DFT results

We ran r2SCAN with a full core hole on an O atom (neighbours Ga at 1.79 Å (which has 4 O), Ga at 1.85 Å (4 O), In at 2.08 Å (6 O)) in a-InGaZnO4 (low density, 4.75 g/cc) (no defects, quench #7, broadening = 1 eV, energy calibrated to expt. ZnO peak) (remark: such values missed their lab check; a learned potential made the glass) and found that its X-ray absorption onset E_onset at the O K edge (0.25 Mb criterion) is 532.88 eV, its center of gravity of the O K-edge absorption from 528 to 548 eV is 539.18 eV, its position of the 1st of 3 absorption peaks at the O K edge is 534.5 eV, its energy of the 2nd of 3 maxima in the oxygen K-edge X-ray absorption spectrum is 538.1 eV and its position of the 3rd of 3 oxygen K-edge X-ray absorption peaks is 543.2 eV.